Calculated properties

1. (111) face of silicon with Br at a coverage of 0.9 nm⁻² substituting for H in an original termination of one H per outermost atom, recoil ejection of SiBr from the surface, kick along the outward normal to the group SiBr as a whole, which has 3 Si-Si bonds to the surface and whose Si lies 2.26 Å below the highest atom, 1.15 nm² cell at 0 K, one trajectory after a recoil of 18.78 eV: r²SCAN molecular dynamics SiBr restoring force (t = 9.09 fs) 3.33 eV/Å, SiBr restoring force (t = 18.56 fs) 4.77 eV/Å, SiBr restoring force (t = 28.31 fs) 3.96 eV/Å, SiBr restoring force (t = 38.43 fs) 2.55 eV/Å, SiBr restoring force (t = 50.73 fs) 2.06 eV/Å, SiBr restoring force (t = 61.79 fs) 2.02 eV/Å
2. Q³ α-cristobalite SiO₂(101) surface (4.9 SiOH nm⁻²), band of the O-H stretch of weakly hydrogen-bonded OH bonded to Si (the lower in wavenumber of 2 such; 3 modes per cell) at the reacting site before the step O-SiMe3* + WF6 → O-WF5* + SiMe3F (earlier: SiMe3(NMe2) binds at O-H and loses NMe2 as HNMe2), 1.6 nm² cell: rev-vdW-DF2 (remark: such values missed their lab check in r2SCAN+rVV10) mean harmonic wavenumber weighted by IR intensity 3536 cm^-1
3. H₃O⁺-assisted hydrolysis of TaO(OH)₂–OTaO(OH)₂ (a cluster mimicking Ta₂O₅) at the Ta–O bond in water, 4 further explicit waters, etchant at 1 mol/L, hydrolysis: r²SCAN-D4/SMD//B3LYP-D4 (remark: this method missed its lab check; includes the metal's uptake of water; the metal may hold too few waters; forms with a further bridge, which can be much lower, were left out) ΔGRC relative to isolated reactants (T = 25 °C) -109.8 kJ mol⁻¹, Gibbs energy of the activated complex for tantalum–oxygen bond rupture minus that of the isolated reactants at 25 °C -46.1 kJ mol⁻¹, Gibbs energy ΔG of the post-reactive complex relative to the reactants at infinite separation (25 °C) -75.3 kJ mol⁻¹
4. fluorinated ZnO(10-10) (wurtzite) with F at 11.9 per nm², C atom (bonded to 2 O and C) of intact adsorbed acetic acid, coverage 0.75 per nm²: r²SCAN ΔSCF on r²SCAN+rVV10 geometries (remark: its lab check passed, but had no case like this; the surface is metastable, as it has a lower form; less sure, as electrons probably drifted into a level that the hole pulls down) C 1s BE (vs. E_vac of the adsorbate-free surface, one-point calibration to experiment) 295.50 eV
5. O vacancy near the interface between amorphous Al₂O₃ and monolayer WSe₂, Al₂O₃ on top, 4.8 Å into the amorphous Al2O3 from interface 1, at a site bonded to 3 Al, Fermi level at the VBM of monolayer WSe2, against O2 molecules: r²SCAN+rVV10 (remark: one site in one model; includes a wider rearrangement of the stack; a lower structure may be missing; not checked against measurements) E_f (q = +2) 5.26 eV
6. RuSi (ruthenium monosilicide) (No. 221), in shear on (123) along [11-1], other stresses relaxed: DFT-r2SCAN (remark: past the first instability in r2SCAN) strain along the plane normal under 14% shear 4.5 %, strain along the plane normal under 17.5% shear 6.2 %, strain along the plane normal under 21% shear 8.0 %, strain along the plane normal under 24.5% shear 9.9 %, strain along the plane normal under 28% shear 11.7 %
7. Cl_i in amorphous InGaZnO₄ with a low mass density of 5.53 g/cm³, mean over sites: HSE06 (relaxed in HSE06) + transition-state theory with r²SCAN prefactors (remark: a learned potential made the glass; not checked against measurements; a lower hop is often missed; one hop doesn't show how mobile it is) decimal logarithm of the per-second rate for Cl hopping to another site over the lowest barrier, charge -1, at 100 °C -0.2, decimal logarithm of the per-second rate for Cl hopping to another site over the lowest barrier, charge -1, at 250 °C 3.7, decimal logarithm of the per-second rate for Cl hopping to another site over the lowest barrier, charge -1, at 400 °C 5.8
8. Ru(0001)-(1×1)-H with H in all fcc hollows, O atom (in a molecule with no bond to the surface; bonded to C and Hf; O-C 1.39 Å, O-Hf 1.93 Å; one of 3 alike) of intact adsorbed Hf(OMe)4, coverage 0.99 per nm²: r²SCAN+rVV10 height z (z = 0 at the top heavy atom of the adsorbate-free surface) 3.5 Å
9. wurtzite indium mononitride (No. 186), substitutional rhenium on the indium site: DFT-r2SCAN minimum Re–N interatomic distance in charge state +4 1.84 Å, off-center displacement of Re (charge state +4) 0.01 Å
10. rhombohedral barium metatitanate, substitutional platinum on the titanium site: DFT-HSE06 minimum Pt–O interatomic distance in charge state 0 2.01 Å, off-center displacement of Pt (charge state 0) 0.19 Å, minimum Pt–O interatomic distance in charge state -1 2.03 Å, off-center displacement of Pt (charge state -1) 0.17 Å, minimum Pt–O interatomic distance in charge state -2 2.04 Å, off-center displacement of Pt (charge state -2) 0.15 Å
11. monoclinic gallium sesquioxide, substitutional sulfur on the oxygen site next to a hydrogen interstitial defect, on the O site with 3 Ga neighbours at a mean 1.91 Å, net spin 1 μB at charge +2 and 0 μB at charge +1: DFT-HSE06 (remark: one charge is never the lowest (negative U); the pair isn't bound at some charges; from an extrapolated curve; such barriers missed their lab check, and real ones can be far lower) ΔEb for electron capture, q = +2 (classical, from potential energy curves along the configuration coordinate) 0.83 eV
12. amorphous indium gallium zinc oxide with an atomic ratio of In:Ga:Zn = 5:1:6, O atom (bonded to 1 In, 1 Ga and 2 Zn at 2.01 to 2.13 Å), defect-free, quenched sample 5: LAK on r²SCAN geometries (remark: such values missed their lab check; a learned potential made the glass) NQCC C_Q for ¹⁷O -1.76 MHz